Computed values

The (110) surface of MnZn [Pm-3m] (12.7 Å film) was studied in GGA-PBE (remark: not the ground state), where its mean nearest-neighbour (NN) spacing equals 2.588 Å, its film thickness measured between the outermost atomic centers equals 10.93 Å and its closest atom–atom distance equals 2.579 Å.
The (11-20) facet of Cd2SSe [R3m] (8.4 Å film) was studied in GGA-PBEsol, where its mean nearest-neighbour (NN) spacing equals 2.509 Å, its film thickness measured between the outermost atomic centers equals 6.980 Å and its closest atom–atom distance equals 2.464 Å.
Within r2SCAN+D3(BJ), a nanosheet of tolbachite (CuCl2) (1 layer) is found to have a mean nearest-neighbour (NN) spacing of 2.278 Å, a distance between the outermost atomic planes of 2.735 Å, an a of 3.297 Å and a lattice constant b of 6.752 Å.
The (110) surface of In2NP [Pmc21] (6.6 Å film) was studied in GGA-PBEsol, where its mean nearest-neighbour (NN) spacing equals 2.183 Å, its film thickness measured between the outermost atomic centers equals 5.544 Å and its closest atom–atom distance equals 2.043 Å.